When hexagonal Al2CaO4 (space group P6_3, no. 173) is calculated with an estimate of Ce³⁺'s light (r2SCAN+U ΔSCF and a learned potential's force constants), the predicted Stokes shift ΔS of the Ce³⁺ activator is 0.17 eV and the est. emission FWHM per band (Ce³⁺ doublet, 300 K) is 170 meV.
When rhombohedral Fe3O8RhZn2 (space group R-3m, no. 166) is calculated with r2SCAN+U, the net spin moment is 0.00 Bohr magnetons per atom.
We ran r2SCAN meta-GGA on tetragonal Cu2La2O6Sr (space group I4/mmm, no. 139) and found that its enthalpy of formation is -2.53 eV per atom.
We ran r2SCAN meta-GGA on cubic Cr3MgN4 (space group Pm-3m, no. 221) and found that its net spin moment is 0.00 Bohr magnetons per atom.
We ran r2SCAN meta-GGA on NaSr2(SO4)2(OH) (space group P3121) and found that its B_0 is 57 GPa.
We ran r2SCAN+rVV10 on cubic AgAl5S8 (space group F-43m, no. 216) and found that its enthalpy of formation is -1.14 eV per atom.
When a hexagonal InPt(0001) slab (space group P6/mmm, no. 191) is calculated with the study of adsorption in HSE06+D4 (starting from r2SCAN's structures) (remark: on one of two sides that nearly tie), the ΔE_ads of S (HSE06-D4) is -0.88 eV and the HSE06+D4 adsorption energy difference (H minus S) is 0.18 eV.
When tetragonal Ca2Ge3Mg2O12Th (space group I4_1/acd, no. 142) is calculated with r2SCAN meta-GGA, the net spin moment is 0.00 Bohr magnetons per atom.